Within r²SCAN+rVV10, InKSe (space group Pmn21, no. 31) is found to have a theoretical density of 3.84 g/cc, a formation energy ΔEcp relative to the most competing phases of 132 meV atom⁻¹ and a crystal binding energy relative to isolated atoms of 2.93 eV per atom.

Within vdW-DF-cx, In2Sn2Te3 (space group R-3m) is found to have a theoretical density of 6.47 g/cc, a formation energy ΔEcp relative to the most competing phases of 7 meV atom⁻¹ and a density of states at the Fermi energy of 0.07 per eV per atom.

TaHfCP (space group P-6m2, no. 187) was studied in DFT (PBEsol), where its theoretical density equals 12.04 g/cc, its formation energy ΔEcp relative to the most competing phases equals -6 meV atom⁻¹ and its density of states at the Fermi energy equals 0.138 per eV per atom.

Within DFT (PBEsol), Nb3CuO8 (space group P-1, no. 2) is found to have a theoretical density of 4.77 g/cc and a formation energy ΔEcp relative to the most competing phases of 17 meV atom⁻¹.

Within r2SCAN meta-GGA, TiHfB4 (space group Immm, no. 71) is found to have a theoretical density of 8.06 g/cc, a formation energy ΔEcp relative to the most competing phases of 29 meV atom⁻¹, a crystal binding energy relative to isolated atoms of 7.03 eV per atom and a density of states at the Fermi energy of 0.11 per eV per atom.

Sn2HfO4 (space group P42/mbc, no. 135) was studied in r2SCAN meta-GGA, where its theoretical density equals 6.61 g/cc, its formation energy ΔEcp relative to the most competing phases equals 74 meV atom⁻¹ and its crystal binding energy relative to isolated atoms equals 5.81 eV per atom.

Tl2Si2O5 (space group Fm-3, no. 202) was studied in r2SCAN meta-GGA, where its theoretical density equals 4.87 g/cc, its formation energy ΔEcp relative to the most competing phases equals -7 meV atom⁻¹ and its crystal binding energy relative to isolated atoms equals 5.40 eV per atom.

Pt3Ni3Co2Fe (space group C2, no. 5) was studied in r2SCAN meta-GGA, where its theoretical density equals 13.77 g/cc, its crystal binding energy relative to isolated atoms equals 5.16 eV per atom and its density of states at the Fermi energy equals 0.719 per eV per atom.

Within DFT (PBEsol), PaGe (space group Fm-3m, no. 225) is found to have a theoretical density of 10.45 g/cc and a density of states at the Fermi energy of 1.44 per eV per atom.

V2TiC3 (space group Immm, no. 71) was studied in r2SCAN meta-GGA, where its theoretical density equals 5.54 g/cc, its formation energy ΔEcp relative to the most competing phases equals 50 meV atom⁻¹, its crystal binding energy relative to isolated atoms equals 6.83 eV per atom and its density of states at the Fermi energy equals 0.41 per eV per atom.

CrMoSe4 (space group Pm) was studied in r²SCAN+rVV10, where its theoretical density equals 6.31 g/cc, its formation energy ΔEcp relative to the most competing phases equals 107 meV atom⁻¹ and its crystal binding energy relative to isolated atoms equals 4.04 eV per atom.

2H-WSe2 was studied in r²SCAN+rVV10, where its theoretical density equals 9.00 g/cc, its formation energy ΔEcp relative to the most competing phases equals 8 meV atom⁻¹ and its crystal binding energy relative to isolated atoms equals 5.21 eV per atom. In experiments on it, the density is 9.35 g/cm³ (2H) and the cohesive energy is 5.13 eV per atom (heats of formation).

pyrochlore Zr2Sm2O7 was studied in r2SCAN meta-GGA, where its theoretical density equals 6.60 g/cc and its formation energy ΔEcp relative to the most competing phases equals 0 meV atom⁻¹. Experiment gives Zr2Sm2O7 (Fd-3m) a density of 6490 kg/m³, or 6.49 g/cm³.

Within r2SCAN meta-GGA, Hf3S4 (space group Pnnm, no. 58) is found to have a theoretical density of 8.36 g/cc, a formation energy ΔEcp relative to the most competing phases of 54 meV atom⁻¹ and a density of states at the Fermi energy of 0.18 per eV per atom.

Ti4K2O9 (space group C2/m, no. 12) was studied in r²SCAN+U, where its theoretical density equals 3.50 g/cc and its formation energy ΔEcp relative to the most competing phases equals 1 meV atom⁻¹.

Within r2SCAN meta-GGA, Na2MgGa3F12 (space group P-1) is found to have a theoretical density of 3.70 g/cc, a crystal binding energy relative to isolated atoms of 4.20 eV per atom and a density of states at the Fermi energy of 0.094 per eV per atom.